DFT results

Calculations on Al4Pt2WTi (Pmm2, #25) with HSE06 yield a density of states within about 0.4 eV of the Fermi level of 0.366 states/eV per atom.
Calculations on a ZnNa2PH(010) slab (P2_1/m, #11) (9.9 Å thin film) with r²SCAN yield an ionization potential of 4.17 eV.
With PBEsol, we obtain for a CuAgF6(11-20) slab (R-3, #148) (5.2 Å thin film) a mean distance to the nearest neighbour of 1.819 Å, a distance between the film's outermost nuclei of 5.118 Å and a shortest distance between two atoms of 1.719 Å.
With HSE12, we obtain for AcOBr (P4/nmm, #129) a theoretical smallest direct gap of 5.924 eV.
With r²SCAN, we obtain for Al5PdCo4 (P4/mmm, #123) a volume of 11.9 Å³/atom.
Calculations on AuTaHf (P4/nmm, #129) with r2SCAN+SOC (remark: doubtful: it includes the strain energy of another functional's geometry) yield a formation energy of -0.37 eV/atom.
With PET-MAD-S 1.6 (machine-learned potential), we obtain for La4CaTe5 (I4/mmm, #139) a shear modulus (Hill average) of 21.92 GPa, a Young's modulus (Hill average) of 57.81 GPa, an elastic constant C11 of 87.83 GPa, an elastic constant C12 of 64.71 GPa, an elastic constant C13 of 16.33 GPa and an elastic constant C33 of 109.7 GPa.
Calculations on the Pb_In defect (site 2 of 5) in GaIn5P4Sb2 (Cm, #8) (1 in every 15 substituted) with MS-PBEl (remark: doubtful: it includes the strain energy of another functional's geometry) yield a substitution energy of 1.27 eV.
With HSE06, we obtain for BaSr2TeS2 (Cc) an elastic Debye temperature of 250.6 K.
Calculations on Ni2ScGe3 (Fmmm, #69) with PBEsol (remark: doubtful: it relaxed to a cell whose proportions differ from the given one's by over 8%) yield a density of states within about 0.4 eV of the Fermi level of 0.507 states/eV per atom.
With PBEsol, we obtain for a ZnAgPd3(001) slab (C2/m, #12) (7.0 Å thin film) a work function of 4.62 eV.
Calculations on the (11-20) surface of TiSiC2 (P3m1) (4.9 Å film) with r²SCAN yield an electron affinity of 3.71 eV.
Calculations on the neutral Au_Pt defect (site 1 of 2) in Zn10AuPt4 (C2/m, #12) (calculated in a cell of 45 atoms) with r2SCAN+SOC yield a density of states within about 0.4 eV of the Fermi level of 0.314 states/eV per atom.
With EAM (force field), we obtain for Ta3W4Mo2 (P-3m1) (remark: without LO-TO splitting) a highest zone-center phonon of 210 cm-1.
With SOGGA, we obtain for ordered MnAl0.25Ga0.75Ge (I4mm, #107) a magnetic moment of 0.55 μB/atom.
With HSE06, we obtain for Ge substituting for Sn in Cu2HgSnTe4 (I-42m) (1 in 4) a theoretical widest gap near the Fermi level of 0.348 eV and a theoretical gap between filled and empty levels of 0.348 eV.
Calculations on the neutral Pd_Si defect in PdTi8Si2Sb4 (C2, #5) (calculated in a cell of 30 atoms) with PBEsol (remark: doubtful: it relaxed to a cell whose proportions differ from the given one's by over 8%) yield a density of states within about 0.4 eV of the Fermi level of 0.919 states/eV per atom.
Calculations on a (110)-oriented film of BeGeN2 (thickness t ≈ 7 Å (ordered-cell indices)) with PBEsol yield a lattice constant a of 5.904 Å, a lattice constant b of 8.432 Å, a mean distance to the nearest neighbour of 1.726 Å and a height between the outermost atoms of 5.960 Å.
Calculations on a neutral Cd vacancy (site 2 of 4) in Cd2HgS3 (Cm) (36-atom cell) with HSE06 (remark: doubtful: the moment doesn't fit the electron count, so bands are partly filled on this k-mesh) yield a theoretical widest gap near the Fermi level of 1.507 eV, a theoretical gap between filled and empty levels of 0.000 eV, a net spin moment of the cell of 1.25 μB and a largest spin moment on one atom of 0.169 μB.
With r²SCAN, we obtain for the Be_Al defect (site 3 of 3) in Al6As5Sb (P-4m2, #115) (1 in every 12 substituted) a lattice constant a of 4.006 Å, a lattice constant c of 17.46 Å, a mean distance from the doped site to its 4 nearest neighbours of 2.381 Å and a change in volume per atom of -2.314 %.
Calculations on SiC2N4 (Pn-3m, #224) with HSE06 yield a volume of 20.9 Å³/atom.
Calculations on the In_Mg defect in Al2Ag4Mg (R-3m, #166) (1 in every 4 substituted) with r2SCAN+SOC (remark: doubtful: it includes the strain energy of another functional's geometry) yield a substitution energy of 0.86 eV.
Calculations on the Cu_Mg defect (10-fold site) in Zn2Mg5Sr (Immm, #71) (1 in every 15 substituted) with PET-OMat-S (machine-learned potential) yield a substitution energy of 0.16 eV.
With PBEsol, we obtain for the Mg_Ti defect in WTiSi (Pnma, #62) (1 in every 8 substituted) a substitution energy of 1.89 eV.